1. Zr6FePd2 (P-62m): r2SCAN optical dielectric constant (real part, 633 nm) -5.8, optical dielectric constant (imaginary part, 633 nm) 23
2. NdPdAs (P6_3/mmc): r2SCAN optical dielectric constant (real part, 633 nm) 7.3, optical dielectric constant (imaginary part, 633 nm) 21
3. Mg3Rh3Si8 (F-43m): r2SCAN optical dielectric constant (real part, 633 nm) 1.7, optical dielectric constant (imaginary part, 633 nm) 21
4. La2CoRuSi2 (P-4m2): r2SCAN optical dielectric constant (real part, 633 nm) 7.0, optical dielectric constant (imaginary part, 633 nm) 16
5. Pd6BiSb (Pmma): r2SCAN optical dielectric constant (real part, 633 nm) -5.5, optical dielectric constant (imaginary part, 633 nm) 19
6. Sc5Pd4Al (P4/mmm): r2SCAN optical dielectric constant (real part, 633 nm) -4.9, optical dielectric constant (imaginary part, 633 nm) 10
7. Sr3Cu2O7 (I4/mmm): r2SCAN optical dielectric constant (real part, 633 nm) -3.8, optical dielectric constant (imaginary part, 633 nm) 7.7
8. RhNb3Te6 (P6_322): r2SCAN optical dielectric constant (real part, 633 nm) 8.1, optical dielectric constant (imaginary part, 633 nm) 12
9. Cu2SeS (P-4m2): r2SCAN optical dielectric constant (real part, 633 nm) -5.9, optical dielectric constant (imaginary part, 633 nm) 1.1
10. La4Ge3 (I-43d): r2SCAN optical dielectric constant (real part, 633 nm) 6.8, optical dielectric constant (imaginary part, 633 nm) 14
11. Mo2P3 (C2/m): r2SCAN optical dielectric constant (real part, 633 nm) 9.0, optical dielectric constant (imaginary part, 633 nm) 16
12. TiNb4B6 (Cmmm): r2SCAN optical dielectric constant (real part, 633 nm) 1.5, optical dielectric constant (imaginary part, 633 nm) 20